Calculated properties

When Ti₂Co₁₁ [R3̄m] is calculated with r²SCAN, the ΔE_f is -0.04 eV per atom. We ran r2SCAN+rVV10 on Ti₃Sn₂O₁₀ [Cmm2] and found that its ΔE_f is -2.78 eV per atom. We ran r²SCAN on NbWB [Cmcm] and found that its ΔE_f is -0.55 eV per atom. When ditantalum silicide [I4/mcm] is calculated with r²SCAN, the ΔE_f is -0.61 eV per atom. Experimentally, it has a formation enthalpy of -127 kJ/mol (298 K).